Simulation summary

- GaSb, Sc_Ga defect, in its lowest form at each charge: DD-r²SCAN (remark: not checked against measurements) elastic dipole P at charge 0, with Pij = P δij (positive for expansion of the host) 5.3 eV